First-principles data

GGA-PBEsol run on B4 Ge1 Zn1 [Pmmm, No. 47], on the lattice of ZnB4Sn finished: DOS within ~0.2 eV of E_F = 0.246 states/eV per atom
GGA-PBE run on La2 Mo1 N2 O2 [P-6m2, No. 187], at 10 GPa finished: DOS within ~0.2 eV of E_F = 0.255 states/eV per atom, largest single-site spin moment (m_max) = 0.507 Bohr magnetons
GGA-PBEsol run on Ni1 Si1 Ta1 [F-43m, No. 216] finished: DOS within ~0.2 eV of E_F = 0.715 states/eV per atom, ⟨v_F⟩ = 3.878 10⁵ m/s
PW91 run on C1 Mn2 Re1 Sn1 [P4/mmm, No. 123], +0.5% biaxial strain in the (001) plane finished: DOS within ~0.2 eV of E_F = 0.671 states/eV per atom, DOS spin polarization near E_F = -12.72 %, largest single-site spin moment (m_max) = 1.515 Bohr magnetons